Computed values

PbHgEu [P6₃mc] by r2SCAN → sizes of spin moments (with spin-orbit coupling, Eu) 6.88 μB